When the intermediate in the aqueous cleavage of the Si-O bond of Si(OH)2-O in the ring Si(OH)2O(Si(OH)2O)3 (a cluster model of SiO2) by F⁻ (3 further explicit waters, etchant at 1 mol/L, associative path; at this point: adduct) is calculated with ωB97M-V/SMD//B3LYP-D4, the Si–O(leaving group) Wiberg bond index is 0.64, the intrinsic atomic orbital partial charge on the central silicon atom is 1.92 e, the IAO partial charge of the leaving oxygen atom is -1.02 e and the Wiberg bond index of the newly formed Si–F bond is 0.47.

When the aqueous Si–O cleavage intermediate of Si(OH)3-OSiH3 (cluster model for SiO2) with HF2⁻ as the attacking species (no further explicit waters, etchant at 1 mol/L, associative path; at this point: adduct) is calculated with ωB97M-V/SMD//B3LYP-D4, the Si–O(leaving group) Wiberg bond index is 0.65, the intrinsic atomic orbital partial charge on the central silicon atom is 1.91 e, the IAO partial charge of the leaving oxygen atom is -1.03 e and the Wiberg bond index of the newly formed Si–F bond is 0.46.

When the intermediate in the aqueous cleavage of the Si-O bond of Si(CH3)2(OH)-OSiH3 (a cluster model of a low-k organosilicate) by water (helped by H3PO4) (3 further explicit waters, etchant at 1 mol/L, associative path; at this point: adduct) is calculated with ωB97M-V/SMD//B3LYP-D4, the Si–O(leaving group) Wiberg bond index is 0.26, the intrinsic atomic orbital partial charge on the central silicon atom is 1.65 e and the IAO partial charge of the leaving oxygen atom is -0.85 e.

When the transition state in the aqueous cleavage of the Si-O bond of Si(CH3)3-OSi(OH)3 (a cluster model of a silylated oxide or low-k film) by water (3 further explicit waters, in pure water, direct path with no adduct; at this point: Si-O forms, Si-O breaks and 3 H transfers) is calculated with ωB97M-V/SMD//B3LYP-D4, the Si–O(leaving group) Wiberg bond index is 0.43, the intrinsic atomic orbital partial charge on the central silicon atom is 1.52 e, the IAO partial charge of the leaving oxygen atom is -0.81 e and the Wiberg index of the developing Si···O bond is 0.16.